Calculations on an α-In2Se3-type monolayer of In2S3 (at +1% biaxial strain, in a form with sixfold metals and the middle anion moved along a lattice vector, on the polar form's lattice) with LDA (remark: not checked against measurements) yield a total energy referenced to the polar state of -20.77 meV per 5-atom cell.